{"formula": "indium scandium zinc oxide InScZnO₄", "sg": "R3m, No. 160", "xc": "LDA", "volume [Å³ per atom]": 12}